DFT results

Q: What does r2SCAN meta-GGA give for orthorhombic PdPtB in Fdd2, orthorhombic?
A: The magnetic moment per atom is 0.00 μB per atom.

Q: What does r2SCAN meta-GGA give for monoclinic NaMg₂Al₆VSi₆O₁₉(BO₃)₃(OH)₃ in Cm, monoclinic (remark: the magnetic order is undecided)?
A: The magnetic moment per atom is 0.04 μB per atom.

Task: estimate the DFT-LDA result for monoclinic InGa₂Te₃ in C2/m, monoclinic.
Answer: magnetic moment per atom 0.00 μB per atom

Q: What does r2SCAN+rVV10 give for La3Mg7In4 in Immm?
A: The magnetic moment per atom is 0.00 μB per atom.